| Compound | Space group | Case | experiment | Functional | Remark | Result |
|---|---|---|---|---|---|---|
| Ba2AlAs | - | (010)-oriented film, ~8 Å thick, indexed on the ordered crystal's axes | - | GGA-PBE | - | density of electronic states g(E) within roughly 0.2 eV on either side of the Fermi level 1.013 states/eV per atom |
| Ga5P4As(100) surface | Imm2 | d_slab = 5.9 Å | - | PW91 | - | ionization energy 5.39 eV |
| Zn3SSe2(100) surface | Cmc2_1 | d_slab = 17.6 Å | - | LDA | doubtful: it includes the strain energy of another functional's geometry | surface energy per unit area 0.50 J m-2 |
| CoFe(11-20) surface | R-3m | d_slab = 7.5 Å | - | GGA-PBEsol | - | surface energy per unit area 2.75 J m-2 |
| TaNbMo2S8 | - | 2D sheet | - | GGA-PBEsol | - | workfunction 6.03 eV |
| MnFeGaAs | P2_1 | - | - | SevenNet-0 (machine-learned potential) | - | volume 13.3 Å³/atom |
| SnSiC2 | P3m1 | C_Si^0 (site 1 of 3), 36 atoms per supercell, pure elements as reference | - | SevenNet-0 (machine-learned potential) | - | formation energy E_f 5.35 eV |
| Ge5Si | R3 | Ga substituting for Si (site 2 of 2), 1 in 4 | - | GGA-PBE | - | substitutional energy 0.02 eV |
| silver bismuth sulphide(11-20) surface | R-3m | d_slab = 8.3 Å | - | PBEsol+D3(BJ) | doubtful: it includes the strain energy of another functional's geometry | surface energy per unit area 0.46 J m-2 |
| MgCdIn4O8 | F-43m | - | - | GGA-PBEsol | - | G_Hill 51.06 GPa; aggregate Young's modulus Y (VRH) 136.7 GPa; C11 189.0 GPa; C12 116.8 GPa |
| NiZnSn2 | P-3m1 | at a (0001) biaxial strain of -2% | - | GGA-PBE | - | density of electronic states g(E) within roughly 0.4 eV on either side of the Fermi level 0.401 states/eV per atom |
| α-tungsten silicide(001) surface | - | d_slab = 15.6 Å | - | GGA-PBE | - | density of electronic states g(E) within roughly 0.2 eV on either side of the Fermi level 0.357 states/eV per atom |
| tetragonal diiron arsenide(100) surface | P4/nmm | d_slab = 5.5 Å | - | r2SCAN+rVV10 | - | net magnetic moment μ 1.81 μB/atom |
| Pt2Bi3Sb | R-3 | - | - | PET-MAD-S 1.6 (machine-learned potential) | - | heat of formation -0.32 eV per atom |
| Hf4ZrN5 | I4/mmm | - | - | LDA | - | density of electronic states g(E) within roughly 0.4 eV on either side of the Fermi level 0.297 states/eV per atom |
| diantimony tritelluride | Pnma | 2D sheet, 1-layer slab | bulk Sb2Te3 (phase not stated): band gap 0.3 eV (thermal gap, slowly crystallized samples; zero gap also reported) | PBE+D3(BJ) | doubtful | calculated Eg 0.78 eV |